{"formula": "ruthenium aluminide (RuAl)", "sg": "Pm-3m", "case": "S_i, energetically preferred site, S with 2 Al and 4 Ru neighbors", "xc": "r²SCAN", "shortest S-Al distance [Å]": 2.10, "shortest S-Ru distance [Å]": 2.22, "distance of S from the nearest ideal Al site [Å]": 1.49}
{"formula": "Pca2_1 ZrO2:(La,Ti) with 6.25% La and 3.12% Ti on the cation sublattice and 1.56% charge-compensating V_O on the O sublattice", "case": "zero external stress, single Zr29La2TiO63 SQS cell, lowest-lying free (unconstrained) switching path found, 32-f.u. cell", "xc": "r2SCAN+rVV10", "remark": "not checked against measurements", "switching barrier [meV per formula unit]": 14.4}
{"formula": "polar orthorhombic Hf0.5Zr0.5O2 (space group 29) with cation-site Sc at 6.25% and compensating O vacancies on 1.56% of the O sublattice", "case": "Hf15Zr15Sc2O63 SQS (one configuration), (001) film strained biaxially by +2%, collective polarization reversal with role reversal of polar and spacer layers", "xc": "GGA-PBEsol", "remark": "not checked against measurements", "switching barrier [meV per formula unit]": 16.1, "energy of the reversed state relative to the start, with the dopants left in place [meV per formula unit]": 6.8, "spontaneous polarization (half the charge switched along c) [μC/cm²]": 43.4}
{"formula": "lutetium monosilicide (LuSi)", "sg": "Cmcm", "case": "monocrystalline with (100) top facet, current flow in the plane of that facet and normal to [001], zero surface specularity", "xc": "r2SCAN + a Boltzmann size-effect model", "remark": "not checked against measurements; its bulk resistivity comes from a calculation that missed its lab check", "thin-film resistivity at 295 K (5 nm thick) [μΩ cm]": 49.9, "thin-film resistivity at 295 K (10 nm thick) [μΩ cm]": 40.9, "thin-film resistivity at 295 K (20 nm thick) [μΩ cm]": 36.1}
{"formula": "gas-phase dissociation SiF3(OSiMe3) → SiF3 + OSiMe3", "xc": "r2SCAN-D4//ωB97X-D3(BJ)", "remark": "not checked against measurements", "bond dissociation energy at 0 K [eV]": 5.96}
{"formula": "undercoordinated Si site (three C neighbors, one dangling bond) to which O has been added near the boundary between SiO2 and the polar planes of 4H-SiC", "case": "0.8 Å into the 4H-SiC from its (0001) silicon-face interface with SiO2 (interface 1)", "xc": "HISS", "remark": "one site in one model; a metastable level in HSE06; a lower structure may be missing; the passivant also bonds to other atoms; the same calculation in HSE06 missed its lab check", "transition level above valence band of 4H-SiC (0/-1) [eV]": 0.76}
{"formula": "HCHO adsorbed on bare monoclinic HfO2(-111)", "case": "coverage 0.76 per nm², intact", "xc": "r2SCAN+rVV10", "remark": "a bond of the surface opens", "deformation energy of the surface [eV]": 1.68, "deformation energy of the adsorbate [eV]": 1.62, "interaction energy of the deformed adsorbate and surface [eV]": -5.24, "nonlocal dispersion term of the adsorption energy [eV]": -0.19, "zero-point energy change on adsorption [eV]": 0.18, "highest harmonic wavenumber of the adsorbate [cm-1]": 3013}
{"formula": "SiF3I on Si-terminated CoSi2(111)", "xc": "optB88-vdW//rev-vdW-DF2", "remark": "the same calculation in rev-vdW-DF2 missed its lab check on binding energies", "harmonic free energy of adsorption at 10 Pa (200 °C) [eV]": 0.80, "harmonic free energy of adsorption at 10 Pa (300 °C) [eV]": 1.04, "harmonic free energy of adsorption at 10 Pa (400 °C) [eV]": 1.28}
{"formula": "gaseous TiCl3(OH)", "case": "name: trichloro(hydroxo)titanium", "xc": "ωB97X-D3(BJ)", "Hirshfeld charge on the Ti atom [e]": 0.50, "Hirshfeld charge on each Cl atom [e]": -0.14, "Hirshfeld charge on the hydroxo ligand [e]": -0.09}
{"formula": "Hf-doped anatase TiO2 (1 Hf replacing Ti per 8 f.u.)", "case": "(001) epitaxial film at a biaxial misfit strain of +2%, P2 phase", "xc": "HSE06 on r2SCAN+rVV10 geometries", "remark": "not checked against measurements", "calculated band gap [eV]": 3.6}
{"formula": "amorphous Si4O5N2", "case": "one HF molecule", "xc": "rev-vdW-DF2 on r2SCAN+rVV10 geometries", "remark": "not checked against measurements; a learned potential made the glass; for the intact gas, which may also react with the glass; in some cells the gas reacts beyond the saddle, or one of the path's saddles is unconfirmed, so the barrier may be too low, or the top is approximate, as no saddle converged", "barrier to permeation (highest point of the easiest path through the glass, relative to the free gas, median over 5 cells) [eV]": 0.58, "barrier to diffusion (highest point of the easiest path through the glass, relative to the lowest site, median over 5 cells) [eV]": 1.09}
{"formula": "reactant complex of the gas-phase reaction Ru(EtCp)(dmpd) + Si(OH)4 → Ru(OSi(OH)3)(dmpd) + EtCpH", "case": "singlet; second reactant: a molecular model of a silanol, in a model with no Si-H; surface modeled: silica; EtCpH: 1-ethylcyclopentadiene, dmpd: 2,4-dimethylpentadienyl", "xc": "ωB97M-V//ωB97X-D3(BJ)", "remark": "not checked against measurements", "enthalpy at 298 K relative to the separated reactants [kJ/mol]": -39.3}